{"compound": "ilmenite-type zinc metastannate", "method": "PET-MAD-S 1.6 (machine-learned potential)", "K0 [GPa]": 170}
{"compound": "La3Cu2Sn4", "space_group": "#12", "system": "+2% biaxial strain in the (100) plane, other dimensions held", "method": "hybrid DFT (HSE06)", "electronic DOS in a window of about ±0.2 eV centered on the Fermi energy [states/eV per atom]": 0.316, "E(ε) − E(0) [meV atom⁻¹]": 11.64, "average in-plane stress (tensile positive) [GPa]": 3.313}
{"compound": "CuZnO2", "space_group": "P3m1", "system": "+2% uniaxial strain along [1-100], other dimensions held", "method": "DFT-PBEsol", "electronic DOS in a window of about ±0.2 eV centered on the Fermi energy [states/eV per atom]": 0.706, "mean carrier speed at the Fermi energy [10⁵ m/s]": 2.088, "E(ε) − E(0) [meV atom⁻¹]": 1.932}
{"compound": "samarium disulfide", "space_group": "#14", "method": "r2SCAN+D3(BJ)", "calculated band gap Eg [eV]": 0.00}
{"compound": "Y3CoZn2", "space_group": "#123", "method": "PBEsol+SOC", "calculated band gap Eg [eV]": 0.00}
{"compound": "Y2TaP3O", "space_group": "#71", "method": "DFT-PBEsol", "K0 [GPa]": 119}
{"compound": "Pt5Sn2", "space_group": "#123", "method": "DFT-PBEsol", "cell volume per atom [Å³/atom]": 17.3}
{"compound": "C10H10FeN4O10", "space_group": "#2", "system": "at 1.5 GPa", "method": "r2SCAN+rVV10", "net magnetic moment μ [μB/atom]": 0.11}